First-principles data

rubidium gold sulfide RbAuS in #63 by DFT (r2SCAN) (remark: without LO-TO splitting) => top optical phonon 324 cm⁻¹
Sc4MgZn3Sn4 in Imm2 by PET-OMAD-S (machine-learned potential) (remark: without LO-TO splitting) => top optical phonon 319 cm⁻¹
cesium rubidium lanthanum oxide CsRbLa2O4 in #187 by DFT (r2SCAN) (remark: without LO-TO splitting) => top optical phonon 434 cm⁻¹
sodium hafnium nitride NaHf2N3 in #164, +0.5% biaxial strain in the (0001) plane by PET-MAD-S 1.6 (machine-learned potential) (remark: without LO-TO splitting) => top optical phonon 623 cm⁻¹
Cs3Au2I in Immm, -2% uniaxial strain along [001] by PET-OMat-S (machine-learned potential) (remark: without LO-TO splitting) => top optical phonon 70 cm⁻¹
cubic perovskite MoBaO3 in #221, +3.6% biaxial strain in the (001) plane by PBEsol+U (remark: without LO-TO splitting) => top optical phonon 604 cm⁻¹
Ga3CuSb2Se2 in #115 by DFT (r2SCAN) (remark: without LO-TO splitting) => top optical phonon 244 cm⁻¹
Sr-Sn-Bi compound SrSn2Bi in #123 by vdW-DF3-opt1 (remark: without LO-TO splitting) => top optical phonon 139 cm⁻¹
In4PSb3 in P3m1 by DFT-PBEsol (remark: without LO-TO splitting) => top optical phonon 291 cm⁻¹
cadmium zinc selenide Cd4Zn3Se7 in #160 by Stillinger-Weber (force field) (remark: without LO-TO splitting) => top optical phonon 319 cm⁻¹
potassium lithium bismuth antimonide K2Li4BiSb in #25, -2.25% uniaxial strain along [001], other dimensions held by DFT (r2SCAN) (remark: without LO-TO splitting) => top optical phonon 395 cm⁻¹
TiCdLiNaO4 in #82, +3% biaxial strain in the (001) plane by DFT-PBEsol (remark: without LO-TO splitting) => top optical phonon 716 cm⁻¹
Nb-Ta-W compound NbTa2W3 in #10 by DFT-PBEsol (remark: without LO-TO splitting) => top optical phonon 232 cm⁻¹
tin lead selenide Sn2Pb3Se6 in #5, on the lattice of Sn2Ge3Se6 by DFT-PBEsol (remark: without LO-TO splitting) => top optical phonon 195 cm⁻¹
Ca-Rh-Ni compound Ca2Rh3Ni in #166, +2% uniaxial strain along [1-100] by DFT (r2SCAN) (remark: without LO-TO splitting) => top optical phonon 253 cm⁻¹
GeInF5 in C2/c, on the lattice of GeBiF5 by DFT (r2SCAN) (remark: without LO-TO splitting) => top optical phonon 509 cm⁻¹